First-principles data

According to harmonic transition-state theory on rev-vdW-DF2, the reaction Rh(C2H4)2(acac)* → Rh(CH3C(O)CHC(CH2)O)(C2H4)2* + H* on Rh(211) precovered with 4.5 Si per nm² (1.78 nm² cell, acac: acetylacetonate) (remark: this method missed its lab check on clean surfaces' barriers; may be too fast, as any rise to the separated fragments isn't counted) has a log10 of the forward rate constant in s⁻¹ at 200 °C of 8.1, a log10 of the forward rate constant in s⁻¹ at 300 °C of 9.0, a log10 of the forward rate constant in s⁻¹ at 400 °C of 9.6 and a log10 of the reactive uptake coefficient per gas-surface collision at T = 300 °C of 0.0.